Crystal	Space group	Theory	Magnetization M [Bohr magnetons per atom]
STe7Zn8	P-42m, no. 111	r2SCAN+rVV10	0.0
tantalum vanadium silicide Ta3V7Si6	P-62m, no. 189	r²SCAN	0.2
V3MoO6	R3	r2SCAN+U+rVV10	0.0
orthorhombic platinum monogermanide	-	r²SCAN	0.0